DFT results

compound & space group & system & theory & remark & net spin on the atom (in its Voronoi cell) [electrons] \\
\hline
diamond cubic silicon & Fd-3m & point defect Zn_Si, charge 0, spin 1, about C3v symmetry, nucleus: Si with 4 Si at 2.35 to 2.36 Å, 6.01 Å from the atom with the most spin, mean of 3 alike & PBEsol on HSE06 geometries & the ground state is unsure; sensitive to the k-mesh & 0.020 \\